Calculated properties

Q: What does r2SCAN give for Na3CrTi2S6 [C2/m]?
A: The magnetisation is 0.054 T and the spin polarisation at Fermi level is -100 %.